First-principles data

Q: What does r²SCAN give for the (210) surface of Ti2TcFe (space group P4/mmm)?
A: The specific surface energy is 2.65 J/m².

Task: estimate the r²SCAN result for an Ir3Tl5O14(0001) slab (space group R-3m, No. 166).
Answer: specific surface energy 1.12 J/m²

Task: estimate the PBEsol result for the (011) surface of ScTi5N4 (space group Fddd).
Answer: specific surface energy 2.48 J/m²

Q: What does r²SCAN give for a Mo5TaN9(131) slab (space group Cm, No. 8)?
A: The specific surface energy is 2.14 J/m².

Task: estimate the r²SCAN result for a ReNb7Ta7IrO40(110) slab (space group Cm, No. 8) (remark: may be polar).
Answer: specific surface energy 1.03 J/m²

Task: estimate the r²SCAN result for the (001) surface of Cs5Rb10Cu15SbO4(AsO4)9 (space group Cm).
Answer: specific surface energy 0.38 J/m²

Q: What does r²SCAN give for a Ga27As25N2(010) slab (space group P1, No. 1)?
A: The specific surface energy is 0.86 J/m².

Task: estimate the r2SCAN+rVV10 result for an orthorhombic cesium tin bromide(011) slab (space group Pnma, No. 62) (remark: perhaps lowered by a distortion).
Answer: specific surface energy 0.17 J/m²

Task: estimate the r2SCAN+rVV10 result for a SnPbKRbBr2Cl4(001) slab (space group P21/m, No. 11).
Answer: specific surface energy 0.20 J/m²

Q: What does r²SCAN give for a Mg5TeSe4(114) slab (space group I4/mmm, No. 139)?
A: The specific surface energy is 0.44 J/m².

Q: What does r2SCAN+rVV10 give for a HfGe7Si4Se24(001) slab (space group P1, No. 1)?
A: The specific surface energy is 0.55 J/m².

Task: estimate the r²SCAN result for the (10-11) surface of BaNi2P4 (space group P6222) (no spin).
Answer: specific surface energy 0.74 J/m²

Task: estimate the r²SCAN result for a W4Al3N8(10-12) slab (space group P63/mmc, No. 194).
Answer: specific surface energy 2.09 J/m²

Q: What does r²SCAN give for the (103) facet of Y2O2Te (yttrium oxytelluride) (space group I4/mmm, No. 139)?
A: The specific surface energy is 0.80 J/m².

Q: What does r²SCAN give for the (30-31) surface of Dy4Cu6S9 (space group P-3m1)?
A: The specific surface energy is 0.49 J/m².

Task: estimate the r²SCAN result for an AlGa2Sc(110) slab (space group P4/mmm, No. 123).
Answer: specific surface energy 1.21 J/m²